DFT results

C24H56BiI9N4 (P-1, no. 2), +3% uniaxial strain along [010], other dimensions held by HSE06 hybrid DFT → mean electron effective mass 5.74 electron masses
Nb2MoO8 (Cmm2, no. 35), at 5 GPa by DFT (PBEsol) → mean electron effective mass 1.16 electron masses
Li3AcAs2 (P-3m1) by r2SCAN meta-GGA → mean electron effective mass 0.33 electron masses
ordered Mg0.5Hg0.25Zn0.25S (I-42m, no. 121), +0.75% shear strain between [100] and [001] by HSE06 hybrid DFT → mean electron effective mass 0.22 electron masses
ZrTi2Pt3Si3 (P3m1), +2% biaxial strain in the (0001) plane by HSE06 hybrid DFT (remark: doubtful: the result may have an error that comes from the set-up or the analysis) → mean electron effective mass 0.75 electron masses
B5PAs4 (R3m, no. 160) by HSE06 hybrid DFT → mean electron effective mass 0.29 electron masses
C26H16Se2 (P2/c, no. 13) by rVV10 → mean electron effective mass 2.02 electron masses
Y2MoO6 (Ccce, no. 68) by r2SCAN meta-GGA (remark: doubtful) → mean electron effective mass 2.59 electron masses
CrFCl2 (Immm, no. 71), +1% biaxial strain in the (001) plane by r²SCAN+rVV10 (remark: doubtful) → mean electron effective mass 1.19 electron masses
antimonyl bromide (P4/nmm, no. 129) by optB88-vdW → mean electron effective mass 0.34 electron masses
Ba3Sc2Cu2O5S2 (I4/mmm, no. 139) by DFT (PBEsol) → mean electron effective mass 0.46 electron masses
LaMoN3 (P21/m), -2% biaxial strain in the (001) plane by GAM → mean electron effective mass 1.07 electron masses
Cu2CdSiS2Te2 (C2) by r2SCAN meta-GGA → mean electron effective mass 0.15 electron masses
Na2TlPO4 (I-42m, no. 121) by r2SCAN meta-GGA → mean electron effective mass 0.67 electron masses
CaTiPb2O6 (P4mm, no. 99), +1.5% biaxial strain in the (001) plane by DFT (PBEsol) → mean electron effective mass 0.35 electron masses
LuScTl2Se4 (P2/m, no. 10) by TASK (remark: doubtful) → mean electron effective mass 1.07 electron masses
Rb4RuO4 (C2/m, no. 12), on the lattice of Cs4RuO4 by r2SCAN meta-GGA → mean electron effective mass 5.37 electron masses
ordered LiIn0.5Ga0.5SeTe (C2, no. 5) by DFT (PBEsol) → mean electron effective mass 0.21 electron masses
H5NCl2 (Imm2, no. 44), +5.4% shear strain between [010] and [001] by DFT-LDA → mean electron effective mass 0.44 electron masses
Ca2MnI6 (R-3, no. 148) by r²SCAN+rVV10 (remark: doubtful) → mean electron effective mass 2.62 electron masses
ordered In0.5Al0.5Se (I-42d, no. 122) by TASK → mean electron effective mass 0.39 electron masses
Ta2MoO8 (Cmm2, no. 35), +1.6% biaxial strain in the (100) plane by r2SCAN meta-GGA (remark: doubtful) → mean electron effective mass 3.65 electron masses
moissanite-6H (carborundum), +3.6% shear strain between [11-20] and [1-100] by TM → mean electron effective mass 0.46 electron masses [experiment: unstrained SiC (6H, P63mc): electron mass 0.61 m_e]
Ba2Zn2PSbO (Cm, no. 8) by r2SCAN meta-GGA → mean electron effective mass 0.27 electron masses
SrW2S6 (C2/m, no. 12) by r2SCAN meta-GGA → mean electron effective mass 0.59 electron masses
α-zinc pyrovanadate by r2SCAN meta-GGA (remark: doubtful) → mean electron effective mass 2.74 electron masses
KAlTe2 (P4_2/m, no. 84), +1.5% biaxial strain in the (001) plane by r2SCAN meta-GGA → mean electron effective mass 0.74 electron masses
AgCd2GaS4 (Pmn21), -3% biaxial strain in the (001) plane by DFT (PBEsol) → mean electron effective mass 0.13 electron masses
COSe (R3m, no. 160) by HSE06+D3 → mean electron effective mass 1.39 electron masses
TiSnPtS6 (R3, no. 146), +2% biaxial strain in the (0001) plane by TASK (remark: doubtful) → mean electron effective mass 1.34 electron masses
LiCdCl3 (Cmc2_1, no. 36), on the lattice of LiZnCl3 by vdW-DF-C09 → mean electron effective mass 0.47 electron masses
C6H6N4O2 (P-1, no. 2), +3% biaxial strain in the (001) plane, other dimensions held by HISS (remark: doubtful) → mean electron effective mass 3.06 electron masses